{"compound": "SrCuGe3", "space_group": "No. 107", "method": "HSE06 hybrid DFT", "bulk elastic modulus [GPa]": 67}
{"compound": "Ga2Al4N3As3", "space_group": "No. 8", "method": "PET-MAD-S 1.6 (machine-learned potential)", "bulk elastic modulus [GPa]": 99}
{"compound": "MgGe2", "space_group": "R-3m", "method": "r2SCAN meta-GGA", "bulk elastic modulus [GPa]": 59}
{"compound": "MgIn4GaO8", "space_group": "No. 160", "method": "DFT (PBEsol)", "bulk elastic modulus [GPa]": 142}
{"compound": "MgNiP", "space_group": "No. 129", "method": "DFT (PBEsol)", "bulk elastic modulus [GPa]": 114}
{"compound": "pyrite-type MgSe2", "space_group": "Pa-3", "method": "DFT (PBEsol)", "bulk elastic modulus [GPa]": 55}
{"compound": "CaLa2ZrO6", "space_group": "R-3", "method": "SG4", "bulk elastic modulus [GPa]": 99}
{"compound": "RuPdZnGa", "space_group": "No. 216", "method": "MACE-MPA-0 (machine-learned potential)", "bulk elastic modulus [GPa]": 165}
{"compound": "NbB3", "space_group": "R-3m", "method": "MACE-MPA-0 (machine-learned potential)", "bulk elastic modulus [GPa]": 210}
{"compound": "AgAuCuTaTe4", "space_group": "No. 16", "method": "DFT (PBEsol)", "bulk elastic modulus [GPa]": 29}
{"compound": "B7NAs6", "space_group": "No. 146", "method": "PET-OMat-S (machine-learned potential)", "bulk elastic modulus [GPa]": 147}
{"compound": "AlGa3O4", "space_group": "No. 5", "method": "DFT (PBEsol)", "bulk elastic modulus [GPa]": 100}
{"compound": "Sr2MgTeO6", "space_group": "No. 12", "method": "DFT (PBEsol)", "bulk elastic modulus [GPa]": 130}
{"compound": "Zn4SeTe3", "space_group": "No. 25", "method": "PET-MAD-S 1.6+D3(BJ) (machine-learned potential)", "bulk elastic modulus [GPa]": 52}
{"compound": "La2Ge2Te", "space_group": "No. 166", "method": "DFT (PBEsol)", "bulk elastic modulus [GPa]": 64}
{"compound": "ZrV2S2Se4", "space_group": "No. 5", "method": "r2SCAN+rVV10", "bulk elastic modulus [GPa]": 39}
{"compound": "SrNiCl6", "space_group": "No. 166", "method": "PET-MAD-S 1.6 (machine-learned potential)", "bulk elastic modulus [GPa]": 20}
{"compound": "WAlS4", "space_group": "No. 12", "method": "PET-MAD-S 1.6 (machine-learned potential)", "bulk elastic modulus [GPa]": 58}
{"compound": "Na5LiCl3Br3", "space_group": "P1", "method": "DFT (PBEsol)", "bulk elastic modulus [GPa]": 17}
{"compound": "SrBi2O6", "space_group": "No. 162", "method": "PET-OMAD-S (machine-learned potential)", "bulk elastic modulus [GPa]": 77}
{"compound": "Cs2BiF6", "space_group": "No. 164", "method": "DFT (PBEsol)", "bulk elastic modulus [GPa]": 21}
{"compound": "Al6P2As3Sb", "space_group": "No. 25", "method": "PET-OMAD-S+D3(BJ) (machine-learned potential)", "bulk elastic modulus [GPa]": 73}
{"compound": "HfRu3B", "space_group": "Pm-3m", "method": "MACE-MPA-0 (machine-learned potential)", "bulk elastic modulus [GPa]": 241}
{"compound": "Ge3C", "space_group": "No. 186", "method": "HSE06 hybrid DFT", "bulk elastic modulus [GPa]": 102}